DFT (r2SCAN) run on Sn₃Ge₇Si₂ [#8], neutral Ge-site vacancy (site 5 of 7), 36-atom supercell finished: DOS near E_F (about ±0.4 eV) = 0.176 states/eV per atom
DFT (r2SCAN) run on Hf2ZrPd9 [P4/mmm], neutral Pd vacancy (site 2 of 4), 24-atom cell (remark: doubtful: the average over energy may be far from the value at the Fermi level itself, and can even change the other way) finished: DOS near E_F (about ±0.4 eV) = 0.489 states/eV per atom
rVV10 run on MoSi₂ [#62], Re substitutional on Mo, doped with 12.5% rhenium finished: DOS near E_F (about ±0.4 eV) = 0.128 states/eV per atom
DFT (r2SCAN) run on AlCo₂Ge [#123] finished: DOS near E_F (about ±0.4 eV) = 0.475 states/eV per atom
PBEsol+D3(BJ) run on U3As4 [I-43d], Hf substituting for U, 1 in 12 finished: DOS near E_F (about ±0.4 eV) = 1.956 states/eV per atom, spin polarisation of the electronic states near the Fermi level = 73.74 %, total magnetic moment per cell = 21.53 Bohr magnetons, largest atomic spin magnetic moment = 1.733 Bohr magnetons
hybrid DFT (HSE06) run on Al₃Ir₂ [#164], neutral Ir-site vacancy, 45-atom supercell finished: DOS near E_F (about ±0.4 eV) = 0.392 states/eV per atom
rev-vdW-DF2 run on CoZrSi [#62], Ta substitutional on Zr, 1 out of 8 finished: DOS near E_F (about ±0.4 eV) = 0.697 states/eV per atom
DFT (r2SCAN) run on AlCuY [#157], In substitutional on Al, 1 out of 9 finished: DOS near E_F (about ±0.4 eV) = 0.534 states/eV per atom